PBEsol predicts that the (001) surface of PbO2 (Pnma) (11.3 Å film) has a VBM depth below vacuum of 7.61 eV. PET-OMat-S (machine-learned potential) predicts that Hf3Sb (I-4) has a mean atomic volume of 22.5 Å^3/atom. PBEsol predicts that VPd2Ag (P4/mmm) has a softest optical mode frequency at q = 0 (negative if unstable) of 100.5 1/cm. r²SCAN predicts that Pd3CuZn (Cmcm) has an a-axis lattice constant of 4.097 Å, a unit-cell edge length b of 16.48 Å and a unit-cell edge length c of 4.100 Å. r²SCAN gives a Br-on-Se substitution (Br(Se)) in Cu3NbSeTe3 (R3m) (sublattice concentration 1/4) a substitutional energy of 1.26 eV. OFR2 gives a neutral N interstitial (N(i)) in TaW2 (I4/mmm) (tungsten-rich, 27 atoms/cell) (remark: doubtful: it includes the strain energy of another functional's geometry) an E_f of -1.31 eV. PBEsol gives a Cd-on-Ga substitution (Cd(Ga)) in Nb6CrGa2 (P31m) (sublattice concentration 1/6) a substitutional energy of 2.05 eV. SevenNet-0 (machine-learned potential) predicts that Sc substituting for Ti in TiWCoPt (Pmmm) (1 in 8) (remark: doubtful: it relaxed to a cell whose proportions differ from the given one's by over 8%) has a substitutional energy of 0.30 eV. LDA predicts that a Cu2AlBS4(100) slab (I-4) (5.1 Å slab) (remark: doubtful: the cells may differ in a second way, such as a distortion that only some of them made, so their differences needn't come from the stated change) has an electron affinity of 4.03 eV. TPSS predicts that a neutral H interstitial in wurtzite CdTe (P63mc) (36-atom cell, Te-rich) (remark: doubtful: it includes the strain energy of another functional's geometry) has an E_f of 1.90 eV. r2SCAN+D3(BJ)-ATM predicts that HfTaNbWSi2 (Cm) has a calculated energy gap of 0.00 eV. HSEsol predicts that a neutral Si monovacancy (V(Si)) (site 4 of 8) in SnGe5Si8 (Cm) (42-atom simulation cell) has a calculated HOMO-LUMO energy gap ΔE_HL of 0.000 eV, a net spin magnetization integrated over the cell of 0.000 μ_B and a largest single-site spin moment (m_max) of 0.000 μ_B. B1WC predicts that a Sn-on-Si substitution (Sn(Si)) in chalcopyrite ZnSiAs2 (sublattice concentration 1/8) has a calculated widest gap in the density of states around E_F of 1.779 eV and a calculated HOMO-LUMO energy gap ΔE_HL of 1.779 eV. In experiments on undoped ZnSiAs2 (chalcopyrite, I-42d), the band gap is 1.7 eV (300 K, direct). SG4 predicts that a neutral Hf monovacancy (V(Hf)) (site 2 of 2) in Hf3TiN4 (P4/mmm) (32-atom simulation cell) has a DOS near E_F (about ±0.4 eV) of 0.345 states/eV per atom. HSE06 predicts that a SrY2F8(001) slab (C2) (5.1 Å slab) has a calculated E_g^dir of 8.571 eV. PBEsol gives Gd2Bi2S3O3 (Cm) (remark: doubtful: the cell and its end members may not have kept one structure) a ΔH_mix relative to GdBiO3 (Cm) and GdBiS3 (Cm) of -43.80 meV per atom. HSE06 predicts that Ag substituting for Co in Co2AlSi2 (P-3m1) (1 in 12) has a DOS near E_F (about ±0.4 eV) of 0.184 states/eV per atom. r2SCAN+rVV10 predicts that a neutral Ti vacancy (14-fold site) in Ti2Al (P63/mmc) (36-atom cell, Al-rich) has an E_f of 1.84 eV. r²SCAN gives the (001) surface of Hf2Ta2C3 (C2/m) (5.3 Å film) a surface formation energy of 2.61 J/m². PET-OMat-S (machine-learned potential) predicts that CuAl2Se4 (I-42m) has a heat of formation of -0.63 eV per atom. r²SCAN gives a neutral Zr monovacancy (V(Zr)) in ZrTi3Ge2 (I4mm) (30-atom cell, chemical potentials of the pure elements) an E_f of 4.11 eV. PET-OMat-S (machine-learned potential) predicts that SrAu2SiTe3Se (P1) has a bulk modulus B_0 of 18 GPa. r²SCAN gives a MgNiN(110) slab (P4/mmm) (6.6 Å slab) (remark: doubtful) a surface formation energy of 0.90 J/m². r²SCAN predicts that a neutral Si monovacancy (V(Si)) (site 3 of 4) in SnSi4Ge5 (Imm2) (30-atom simulation cell) has an average outward movement of the atoms coordinating the defect site of -0.168 Å and a maximum atomic displacement in the host lattice of 0.216 Å.